Simulation summary

Within DD-PBE0 on HSE06 geometries, the Si-Ti pair (Si_C–Ti_Si) in 4H-carborundum (4H polytype, charge +3, spin 1/2, on the quasi-cubic site of C and the quasi-cubic site of Si, about Cs symmetry, nucleus: C with 4 Si at 1.87 to 1.90 Å, 3.74 Å from the atom with the most spin, mean of 2 alike) (remark: the ground state is unsure) is found to have a ¹³C isotropic hyperfine parameter a_iso of 3.50 MHz, a dipolar ¹³C hyperfine coupling constant T (A∥ = a_iso + 2T) of 1.59 MHz and a spin-up minus spin-down electron count in the atom's Voronoi cell of 0.012 electrons.